Simulation summary

When MoPt2Ge2Si (space group No. 26) is calculated with r2SCAN, the DOS at E_F is 0.21 per eV per atom. We ran r2SCAN on Y2Pd2Ge (space group No. 15) and found that its DOS at E_F is 0.33 per eV per atom. When Ca5Pu3N8 (space group No. 166) is calculated with r2SCAN, the DOS at E_F is 0.15 per eV per atom. We ran r2SCAN on Y3CuAl3Ge2 (space group No. 189) and found that its DOS at E_F is 0.37 per eV per atom. When Pd5SnAs (space group No. 123) is calculated with r2SCAN, the DOS at E_F is 0.50 per eV per atom. We ran r2SCAN on uranium boron carbide (UBC) (space group No. 63) and found that its DOS at E_F is 0.73 per eV per atom. When Y2Ti2O5Te2 (space group I4/mmm) is calculated with r²SCAN+rVV10, the DOS at E_F is 0.17 per eV per atom. We ran r2SCAN on L12 Pt3Zn (space group No. 221) and found that its DOS at E_F is 0.91 per eV per atom.